Calculated properties

* Cs2NaInCl6 [P4/mmm], at 8 GPa: DFT (r2SCAN) average electron effective mass 0.51 m0
* rhombohedral ScLuO3 [R-3c], on the lattice of YLuO3: vdW-DF2 average electron effective mass 0.72 m0
* Na2LiAlH6 [Fm-3m], -1% uniaxial strain along [110]: DFT (PBE) (remark: doubtful) average electron effective mass 0.55 m0
* Cd2HgS3 [P3m1], +2% biaxial strain in the (0001) plane, other dimensions held: DFT (PBE) (remark: doubtful: the gap is so narrow that the bands may be inverted) average electron effective mass 0.04 m0
* anti-CdCl2-type cesium oxide, -1.5% biaxial strain in the (0001) plane: revPBE+D3(BJ) average electron effective mass 0.36 m0
* rhombohedral Ga6AlP2As5 [R3m], +2% uniaxial strain along [0001], other dimensions held: DFT (r2SCAN) average electron effective mass 0.08 m0
* Ca2F3Cl [R3m]: DFT (PBEsol) average electron effective mass 0.57 m0
* trigonal In2Ga3AlN6 [P3m1]: r²SCAN+rVV10 average electron effective mass 0.15 m0